## CH2CH(CH)O(a) → CH2CHO(a) + CH(a) on the iridium (111) surface
harmonic transition-state theory on optB88-vdW//rev-vdW-DF2 results
remark: the same calculation in rev-vdW-DF2 missed its lab check on barriers
log₁₀ of the forward rate constant kf (s⁻¹) at 200 °C: 8.8
log₁₀ of the forward rate constant kf (s⁻¹) at 300 °C: 9.5
log₁₀ of the forward rate constant kf (s⁻¹) at 400 °C: 10.1
log10 of the reverse rate coefficient in s⁻¹ per surface site at 300 °C, for unit coverages of the reacting species: -0.4

## SiH2N(CH3)2* → N(CH3)2* + SiH2* on Co/Si-terminated CoSi(100)
harmonic transition-state theory on RPBE//rev-vdW-DF2 results
remark: further bonds break past the saddle
log₁₀ of the forward rate constant kf (s⁻¹) at 200 °C: 2.7
log₁₀ of the forward rate constant kf (s⁻¹) at 300 °C: 4.8
log₁₀ of the forward rate constant kf (s⁻¹) at 400 °C: 6.3
log10 of the reverse rate coefficient in s⁻¹ per surface site at 300 °C, for unit coverages of the reacting species: 5.7